DFT results

Mg3Pt/a-Al2O3 | r2SCAN (remark: a learned potential made the glass) | work function of the parted electrode: 3.37 eV